OP₂Si₂ (I4/mmm, tetragonal)
functional: PBE
density of states within about 0.2 eV of the Fermi energy: 0.207 states/eV per atom

Mn₃P₆Pt₂₀ (Fm3̄m, cubic)
functional: PBE
atomic volume: 16 Å^3/atom

Sr3Zr2TiO9 (Cmmm)
functional: PBEsol
electron band mass: 0.64 m₀

HfPb₃Se₉Zr₂ (P3m1, trigonal)
functional: r2SCAN
crystal density: 6.275 g/cm3
nearest-neighbor distance averaged over all atoms: 2.655 Å
lattice parameter a: 7.407 Å
lattice parameter c: 9.430 Å
mean radius of the first coordination shell around the selenium site: 2.715 Å